Calculated properties

Cs2CuSbSe4 (space group Fddd)
functional: hybrid DFT (HSE06)
calculated minimum vertical gap between the valence and conduction bands: 1.70 eV
bandgap calculated with spin–orbit coupling (SOC): 1.65 eV

Ga2Al7As9 (space group P63cm)
functional: r2SCAN+rVV10
calculated minimum vertical gap between the valence and conduction bands: 1.84 eV